HSE06 with spin–orbit coupling gives InAs$_{1-x}$P$_{x}$ (x = 0.5)/InAs$_{1-x}$P$_{x}$ (x = 0.125), pseudomorphic on InAs$_{0.875}$P$_{0.125}$(110) an electron barrier from the first layer into the second of -0.108 eV, a hole barrier from the first layer into the second of -0.121 eV, a calculated first layer's gap of 0.648 eV and a calculated second layer's gap of 0.419 eV. r2SCAN with hybrid band edges predicts that amorphous Tb$_{0.8}$Sr$_{0.2}$O$_{1.4}$ on 4H-SiC (remark: a learned potential made the glass; this method failed a lab check: barrier for electrons; 4f levels left out) has an electron barrier of -0.188 eV.